Calculated properties

Crystal  Symmetry  Method  ΔEf [eV/atom]
strontium lanthanum molybdenum oxide (Sr2LaMoO6)  C2/m, No. 12  r2SCAN+U  -2.97